Simulation summary

Calculations on the reaction O-H* + O-Hf(MeCp)2(OMe)* → (O)2Hf(MeCp)2* + MeOH (later ligand exchange; following O-H* + Hf(MeCp)2Me(OMe) → O-Hf(MeCp)2(OMe)* + CH4; the grafted Hf is bonded to one O of the surface) on hydroxylated monoclinic HfO2(-111), with 2.3 terminal OH and 2.3 bridging OH per nm² (1.31 nm² cell) with rev-vdW-DF2//r2SCAN+rVV10 (remark: not checked against measurements; other bonds change too) yield a reaction energy (to the separated products) of 1.80 eV, a reaction energy (to the adsorbed products, before desorption) of 1.29 eV and a desorption energy of the gaseous product of 0.51 eV.
With optB88-vdW//r2SCAN+rVV10, we obtain for the reaction SiMe2(NMe2)2 → SiMe2(NMe2)* + NMe2* (with further changes of bonds; SiMe2(NMe2)2 = bis(dimethylamino)dimethylsilane) on Cu2O(100) with 5.6 bridging OH/nm² (model of native copper oxide) (1.43 nm² cell) (remark: not checked against measurements; other bonds change too) a reaction energy (from the separated reactants to the adsorbed products) of -1.69 eV.
Calculations on Ru(cyclo-C(CH2CH2)CHCHCHCHCH)* → Ru* + cyclo-C(CH2CH2)CHCHCHCHCH* on Ru(10-15) with optB88-vdW//rev-vdW-DF2 (remark: this method puts whole depositions too far uphill) yield a reaction energy (each species adsorbed separately) of 0.24 eV.
Calculations on the etch step *AlF + HF(g) → *AlF-F + H (on 1 O) (HF splitting its H-F bond) on amorphous Al2O3 with 7.2 F per nm² (at a site with one Al that starts bonded to F at 1.78, O at 1.80, O at 1.88, O at 1.88 and O at 1.88 Å, 1.11 nm² cell) with rev-vdW-DF2//r2SCAN+rVV10 (remark: not checked against measurements; a surface atom is also pulled from its site; one patch of a glass that a learned potential made; one site of one small amorphous model; the surface is metastable, as it has a lower form) yield a reaction energy (from the separated reactants to the product) of -1.35 eV.
Calculations on the etch step (*Si)3SiF + H(g) → (*Si)2SiHF + *Si• (H• breaking the Si-Si back bond) on Si(111) with one F on each top Si atom (1.15 nm² cell) with HSE06-D3(BJ)//r2SCAN+rVV10 with a ωB97M-V cluster correction (remark: not checked against measurements; its electronic state is in doubt) yield a reaction energy (from the separated reactants to the product) of -0.89 eV.
With RPBE//rev-vdW-DF2, we obtain for the surface reaction acac(ads) → CH3C(O)CHC(CH2)O(ads) + H(ads) on Mo(111) (acac: acetylacetonate) (remark: not checked against measurements) a reaction energy (each species adsorbed separately) of -0.26 eV.
With optB88-vdW//r2SCAN+rVV10, we obtain for the reaction C6H18NSi2* + H2O → SiMe3(NHSiMe3) + OH* at a full inhibitor layer of hexamethyldisilazane (bound by SiMe3(NHSiMe3) → Si2C6H18N* + ½ H2; 2.0 per nm²) on bare W(110) (1.48 nm² cell) (remark: r2SCAN+rVV10 missed its lab check on layers' densities and losses; some of the layer's molecules broke further as it was packed) a reaction energy (from the separated reactants to the adsorbed products) of -1.25 eV, a reaction energy (from the separated reactants to the separated products) of -0.06 eV, a reaction energy (from the separated reactants to the separated products, with the surface annealed) of -0.38 eV and a desorption energy of the gaseous product of 1.18 eV.
With RPBE//rev-vdW-DF2, we obtain for the reaction of adsorbed Al(CH3CH(CH2)CH3)2 with adsorbed RhF6 to give adsorbed Al(CH3CH(CH2)CH3)2F and RhF5 on the Al/Rh-terminated (110) surface of RhAl (remark: this method puts whole depositions too far uphill) a reaction energy (each species adsorbed separately) of -3.77 eV.
With RPBE//rev-vdW-DF2, we obtain for the H-transfer step from adsorbed HCHO to the Ir(111) surface, HCHO* → HCO* + H* (remark: not checked against measurements) a reaction energy (each species adsorbed separately) of -0.69 eV.
Calculations on the reaction SiH3CH3* → CH3* + SiH3* on Co/Si-terminated CoSi(100) with RPBE//rev-vdW-DF2 (remark: not checked against measurements) yield a reaction energy (each species adsorbed separately) of 0.13 eV.
Calculations on loss of one H atom from adsorbed CH3OH to the surface, forming CH2OH* and H*, on Si-terminated MoSi2(112) in the tetragonal phase with r2SCAN+rVV10//rev-vdW-DF2 (remark: not checked against measurements) yield a reaction energy (each species adsorbed separately) of -0.40 eV.
Calculations on the reaction SiH4(g) → SiH3* + H* (dissociative adsorption) at two neighbouring top atoms (bare Si and bare Si) on 4H-SiC(0001) with all other sites capped by H (0.98 nm² cell) with rev-vdW-DF2//r2SCAN+rVV10 (remark: not checked against measurements; its electronic state is in doubt) yield a reaction energy (from the separated reactants to the product) of -3.02 eV.